Computed values

r²SCAN+rVV10 run on Zr2Al2O7 with an amorphous structure, one Ar atom (remark: not checked against measurements; a learned potential made the glass) finished: solution energy at the lowest site (from the free gas, negative if bound, median over 5 cells) = 1.29 eV, solution energy at the lowest site with zero-point energy (from the free gas, negative if bound, median over 5 cells) = 1.32 eV